Formula, Symmetry, Case, Theory, Result, observed
Rb2ZnSnTe4, Fddd, -, r2SCAN+rVV10, density 4.51 g/cm³; energy above competing phases 83 meV/atom; cohesive energy 2.80 eV/atom, -
CrTiSiO₅, "P-1, triclinic", -, r2SCAN+U, density 4.13 g/cm³; energy above competing phases 6 meV/atom, -
ordered LiSr₀.₅Ca₀.₅N, "P-4m2, tetragonal", -, DFT-r2SCAN, density 2.83 g/cm³; energy above competing phases 4 meV/atom; cohesive energy 3.46 eV/atom, -
K₅V₁₀O₄F₁₇, "Cmm2, orthorhombic", -, r2SCAN+U, density 3.81 g/cm³; energy above competing phases 35 meV/atom, -
AgScZrSe₄, "Imma, orthorhombic", -, DFT-PBE, density 5.18 g/cm³; energy above competing phases 2 meV/atom; cohesive energy 4.55 eV/atom, -
CuNb₂Te₄, "P-3m1, trigonal", -, r2SCAN+D4, density 7.46 g/cm³; states at Fermi level 0.593 per eV per atom, -
Er₂TiIr₂Si₃, "Cmcm, orthorhombic", -, DFT-r2SCAN, density 10.60 g/cm³; states at Fermi level 0.643 per eV per atom, -
zircon-type ThGeO₄, -, no spin, DFT-PBE, density 6.95 g/cm³; cohesive energy 6.52 eV/atom, "ThGeO4 (zircon (β), I41/amd): density = 7.08 g/cm³ (directly measured density)"
K₄PbO₄, "Cmcm, orthorhombic", -, DFT-r2SCAN, density 3.76 g/cm³; energy above competing phases 61 meV/atom; cohesive energy 3.30 eV/atom, -
CuWO₃F₂, "P2₁/m, monoclinic", -, DFT-r2SCAN, density 6.23 g/cm³; cohesive energy 5.29 eV/atom, -
KTlPb2S3, P21/m, -, r2SCAN+rVV10, density 6.18 g/cm³; cohesive energy 3.40 eV/atom, -
SrMgMn₂O₆, "Pmn2₁, orthorhombic", -, r2SCAN+U, density 5.15 g/cm³, -
pyrite-type MnSe₂, -, -, DFT-r2SCAN, density 5.38 g/cm³; energy above competing phases 46 meV/atom; cohesive energy 3.39 eV/atom, -
Cu₂(AsO₄)Br, "P2₁/m, monoclinic", -, r2SCAN+rVV10, density 5.00 g/cm³; energy above competing phases 56 meV/atom; cohesive energy 3.96 eV/atom, -
Rb₂Cd₅Sn₃, "I4/mmm, tetragonal", -, DFT-r2SCAN, density 5.68 g/cm³; energy above competing phases 83 meV/atom; cohesive energy 1.77 eV/atom; states at Fermi level 0.37 per eV per atom, -
HBr3, P21, -, r2SCAN+rVV10, density 3.76 g/cm³; cohesive energy 1.82 eV/atom, -
CsAuF₆, "R-3, rhombohedral", -, DFT-r2SCAN, density 5.19 g/cm³; energy above competing phases -155 meV/atom; cohesive energy 2.89 eV/atom, -
Rb2ZnO2, I4/mmm, -, DFT-PBE, density 3.68 g/cm³; energy above competing phases -103 meV/atom; cohesive energy 3.05 eV/atom, -
YFe₂Si₂, "I4/mmm, tetragonal", -, DFT-r2SCAN, density 5.47 g/cm³; energy above competing phases -33 meV/atom; cohesive energy 5.14 eV/atom; states at Fermi level 0.27 per eV per atom, -
NaMo₃S₆, "P6₃22, hexagonal", -, r2SCAN+rVV10, density 4.26 g/cm³; energy above competing phases 52 meV/atom; cohesive energy 4.73 eV/atom; states at Fermi level 0.62 per eV per atom, -
Cs₂SiP₂, "Ibam, orthorhombic", -, r2SCAN+rVV10, density 3.65 g/cm³; energy above competing phases -110 meV/atom; cohesive energy 3.34 eV/atom, -
Rb₂NaMnF₆, "I4/mmm, tetragonal", -, DFT-PBE, density 3.75 g/cm³; energy above competing phases -13 meV/atom; cohesive energy 4.06 eV/atom, -
LaAl₂(BO₃)₃, "P321, trigonal", -, DFT-r2SCAN, density 4.23 g/cm³; energy above competing phases 35 meV/atom; cohesive energy 6.75 eV/atom, -
Mg₂MnTiO₆, "R3, rhombohedral", -, DFT-PBE, density 4.03 g/cm³; energy above competing phases 16 meV/atom; cohesive energy 5.62 eV/atom, -